First-principles data

Within r2SCAN-D4//PBE0-D3(BJ), the gas-phase reaction Al(N(CH3)2)2(EtCp) → Al(cyclo[C(CHCH3)CHCHCHCH])(N(CH3)2) + HN(CH3)2 (remark: the same calculation in ωB97M-V missed its lab check on main-group barriers; the saddle lies below the separated products) is found to have a ΔH‡(298 K), single step of 131.1 kJ mol⁻¹.

the gas-phase reaction Si(CH3)3(N(C(CH3)(NCH3))(CH3)) → CH3NC(CH3)NCH2 + SiH(CH3)3 was studied in r2SCAN-D4//PBE0-D3(BJ) (remark: the same calculation in ωB97M-V missed its lab check on main-group barriers), where its ΔH‡(298 K), single step equals 290.6 kJ mol⁻¹.

Within r2SCAN-D4//PBE0-D3(BJ), the gas-phase reaction ZnH(OtBu) → ZnH(OH) + Me2C=CH2 (remark: not checked against measurements) is found to have a one-step activation enthalpy at 298 K of 228.1 kJ mol⁻¹.

Within CCSD(T)//PBE0-D3(BJ), the gas-phase reaction SiH3Cl + NH3 → SiH2Cl(NH2) + H2 (remark: not checked against measurements; the barrier from the reactants' complex may be much higher) is found to have an apparent enthalpy barrier of the single step at 298 K, relative to infinitely separated reactants of 147.5 kJ mol⁻¹.

the gas-phase ligand exchange Mo(CH2CHCH2)Cp(CO)2 + SiH2Cl2 → MoCpCl(CO)2 + SiH2ClCH2CHCH2 was studied in ωB97M-V//ωB97X-D3(BJ) (remark: not checked against measurements; part of the path wasn't followed, so the barrier may be higher), where its singlet TS enthalpy relative to isolated reactants (T = 298 K) equals 143.3 kJ mol⁻¹.

the formation of Mo(NH₂)(OH)Cl₃ from MoOCl₃ and NH₃ via gas-phase addition was studied in PBE0-D3(BJ)//ωB97X-D3(BJ) (remark: not checked against measurements), where its Δ‡H at 298 K (doublet PES, referenced to separated reactants) equals 86.6 kJ mol⁻¹.

Within r2SCAN-D4//PBE0-D3(BJ), the gas-phase reaction Al(Me-amd)I2 → Al(CH3)I2 + CH3NCNCH3 (Me-amd: N,N'-dimethylacetamidinate) (remark: the same calculation in ωB97M-V missed its lab check on main-group barriers; the saddle lies below the separated products; a bond opens before this saddle, over an unknown barrier) is found to have a ΔH‡(298 K), single step of 235.6 kJ mol⁻¹.

the gas-phase reaction SiMe3(OEt) + H2O → SiMe2(OH)(OEt) + CH4 was studied in PBE0-D3(BJ) (remark: not checked against measurements; the barrier from the reactants' complex may be much higher), where its apparent enthalpy barrier of the single step at 298 K, relative to infinitely separated reactants equals 173.4 kJ mol⁻¹ and its entropy of activation at 298 K and 1 bar (elementary step, from separated reactants) equals -157 J/(mol K).